{"compound": "[As(PO₄)(OH)₂]²⁻ dianion in the aqueous phase", "system": "trigonal pyramidal, singlet, ligand bound by 1 phosphoryl O; ligand, in any protonation state: phosphate", "method": "B3LYP-D4/C-PCM with no outer waters", "phosphoryl O–As bond distance [Å]": 1.833, "bond distance between arsenic and the hydroxyl oxygen [Å]": 1.813}